DFT results

WNi5Rh2 in C2/m by r2SCAN -> cell volume per atom 12.0 Å3/atom
Nb₂Ta₂BaO₆ in No. 123 by r2SCAN -> cell volume per atom 13.0 Å3/atom
K3LiCr2O8 in P-3m1 by r2SCAN -> cell volume per atom 14.7 Å3/atom
V₄Ge₂N in No. 55 by r2SCAN -> cell volume per atom 12.7 Å3/atom
Ni₂YCaSi₄ in No. 38 by r2SCAN -> cell volume per atom 16.4 Å3/atom
Ti4Pd3Pt in Pmmm by r2SCAN -> cell volume per atom 15.7 Å3/atom
PbAgTl₂Br₆ in No. 14 by r²SCAN+rVV10 -> cell volume per atom 31.5 Å3/atom
NpPt in Cmcm by r2SCAN -> cell volume per atom 23.3 Å3/atom